{"compound": "ordered WS0.5Se1.5", "space_group": "No. 156", "system": "As_{Se} (site 3 of 3), 8.33% As", "method": "rev-vdW-DF2", "remark": "doubtful: the moment doesn't fit the electron count, so bands are partly filled on this k-mesh", "total magnetic moment per cell [Bohr magnetons]": 0.591, "maximum site-projected spin moment [Bohr magnetons]": 0.072}
{"compound": "CuZnS2", "space_group": "No. 156", "method": "DFT-PBE", "remark": "without LO-TO splitting", "top zone-centre optical mode [cm-1]": 317}
{"compound": "α-quartz SiO2", "space_group": "No. 152", "system": "V_{Si}^×, 27-atom cell, Si-rich", "method": "PBE+D3", "remark": "doubtful: it includes the strain energy of another functional's geometry", "ΔEf [eV]": 15.1}
{"compound": "AlBNP", "space_group": "No. 156", "system": "B_{P}^×, 36-atom cell", "method": "PBE0", "remark": "doubtful", "computed maximum gap around the Fermi energy [eV]": 1.020}